| Crystal | Space group | Method | Remark | Result |
|---|---|---|---|---|
| Sc–GaP(110) interface | - | r2SCAN meta-GGA | - | interfacial energy per unit area (γ$_{int}$) -2.86 J/m^2 |
| Cu(001)/SrO-ended SrTiO$_3$(001) (cubic perovskite structure) interface | - | r2SCAN+rVV10 with HSE06 band edges | - | electron barrier height 0.550 eV |
| Mo on BAs(110) | - | r2SCAN with HSE06 band edges | this method failed a lab check: a barrier's change between two contacts on one III–V crystal; this method failed a lab check: a barrier's change between two nitrides or other such compounds on Si or Ge | electron barrier height 1.37 eV; hole barrier height 0.395 eV |
| In$_4$SbAs$_3$ | P$\bar{4}$3m, cubic | r2SCAN+rVV10 | - | compression modulus 56 GPa |